| Formula | Space group | Method | Volume, as a learned potential alone relaxes it [Å³ per atom] | Formation energy, as a learned potential alone relaxes it [eV per atom] | Energy above rivals, as a learned potential alone relaxes it [meV per atom] |
|---|---|---|---|---|---|
| Cs₄Pb₃P₄S₁₅ | P1 | a learned potential, which relaxed it where DFT didn't | 27.92 | -0.764 | 46 |